Calculated properties

Nb4VSe8 (P63/mmc), at 8 GPa / DFT-LDA / magnetic moment per atom 0.12 Bohr magnetons per atom
FeCoB2 (Amm2), +2% uniaxial strain along [100], other dimensions held / DFT-LDA / magnetic moment per atom 0.19 Bohr magnetons per atom
CoO2, sheet, +1.6% uniaxial strain in its plane, at right angles to a shortest lattice vector / DFT-LDA (remark: doubtful: the smearing may have much effect on the result) / magnetic moment per atom 0.31 Bohr magnetons per atom
RuCo3GeSi3 (R3), +1.6% uniaxial strain along [11-20], other dimensions held / GGA-PBE / magnetic moment per atom 0.12 Bohr magnetons per atom
LaTiO3 (P3m1), on the lattice of LaScO3 / HSEsol / magnetic moment per atom 0.20 Bohr magnetons per atom [experimental value: unstrained LaTiO3 (phase not stated): saturation moment per atom 0.0014 μB (4.2 K, weak ferromagnet)]
trigonal Cl1 Cr1 Sb1 (P3m1) / DFT-LDA (remark: not the ground state) / magnetic moment per atom 1.18 Bohr magnetons per atom
rutile-type VF$_2$, +1% (001) biaxial strain, out-of-plane dimension fixed / r2SCAN0 / magnetic moment per atom 1.00 Bohr magnetons per atom
trigonal S4 Sn1 V1 (P-3m1), -1% axial strain in the [1-100] direction / DFT-LDA / magnetic moment per atom 0.17 Bohr magnetons per atom
monoclinic Fe1 Mn1 Ni2 (C2/m), +1% axial strain in the [100] direction / GGA-PBEsol (remark: not the ground state) / magnetic moment per atom 1.38 Bohr magnetons per atom
trigonal Ba2 Co1 Cu1 O6 (P-3m1) / GGA-PBEsol (remark: doubtful) / magnetic moment per atom 0.00 Bohr magnetons per atom
orthorhombic Se1 V1 (Cmcm) / r²SCAN / magnetic moment per atom 0.00 Bohr magnetons per atom
orthorhombic Hg1 Lu1 V1 (Fmm2), biaxial ε$_∥$ = -3%, (010) plane / GGA-PBEsol / magnetic moment per atom 0.00 Bohr magnetons per atom
orthorhombic O5 V1 W1 (Pmn2$_1$) / WC / magnetic moment per atom 0.14 Bohr magnetons per atom
monoclinic Fe1 Mo1 Si2 (P2$_1$), biaxial ε$_∥$ = -1%, (001) plane / GGA-PBEsol / magnetic moment per atom 0.00 Bohr magnetons per atom
half-Heusler CoMnSb (F-43m) / GGA-PBE / magnetic moment per atom 1.01 Bohr magnetons per atom [experimental value: saturation moment per atom 1.4 μB (C1b)]
gamma-Co$_2$SiO$_4$, biaxial ε$_∥$ = +3%, (001) plane / AM05+U / magnetic moment per atom 0.86 Bohr magnetons per atom
orthorhombic Cs1 F7 Mn1 Zr1 (Cmcm) / PBE+U / magnetic moment per atom 0.50 Bohr magnetons per atom
orthorhombic Ba1 F4 Fe1 (Cmc2$_1$) / PBE+U / magnetic moment per atom 0.00 Bohr magnetons per atom
Ag1 Cr1 P2 Se6, sheet / HSE / magnetic moment per atom 0.30 Bohr magnetons per atom
tetragonal As2 Co2 Sr1 (I4/mmm), shear strain of +4.5% between the [001] and [110] directions / GGA-PBEsol / magnetic moment per atom 0.18 Bohr magnetons per atom
monoclinic Cs2 Mn1 O7 P2 (Cc) / r²SCAN / magnetic moment per atom 0.00 Bohr magnetons per atom
rhombohedral Al1 Fe2 Mn1 (R-3m), biaxial ε$_∥$ = -1%, (11-20) plane / DFT-LDA / magnetic moment per atom 0.00 Bohr magnetons per atom [experimental value: unstrained Al1 Fe2 Mn1 (L2_1, Fm-3m): saturation moment per atom 0.395 μB]
Mn2YNbO6 (Cc) / r²SCAN / magnetic moment per atom 1.00 Bohr magnetons per atom
tetragonal B2 Fe1 Mo2 (P4/mbm), -1% axial strain in the [100] direction / SCAN / magnetic moment per atom 0.45 Bohr magnetons per atom